First-principles data

Calculations on a neutral vacancy on the Si sublattice (V_Si) (site 2 of 5) in SnSi5C6 [P3m1, no. 156] (supercell of 48 atoms) with r2SCAN yield a mean outward NN displacement Δr around the defect of 0.244 angstrom and a maximum host-atom displacement of 0.262 angstrom.